First-principles data

## Sr2SBr2 in P-3m1, no. 164
r²SCAN+rVV10 results
electron effective mass: 0.62 m_e

## NbNi6Te2 in I4mm, no. 107
r²SCAN results
nearest neighbours (Ni–Te): 2.51 Å
nearest neighbours (Nb–Ni): 2.55 Å
nearest neighbours (Ni–Ni): 2.56 Å

## La2RhZn16 in R3m, no. 160
r²SCAN results
interband ε2 (3 eV): 12
interband ε2 (5 eV): 7.4

## ordered Sr0.25Ca0.75Pd2 in R3m, no. 160
r²SCAN results
permittivity at 633 nm (ε1): -8.4
permittivity at 633 nm (ε2): 19